First-principles data

With PBE, we obtain for zirconium copper silicide (ZrCuSi₂) in P4/nmm, #129 ((001)-plane biaxial strain: -2%) a wavenumber of the lowest-lying optical phonon at the Brillouin zone centre (negative if imaginary) of 140.4 cm-1.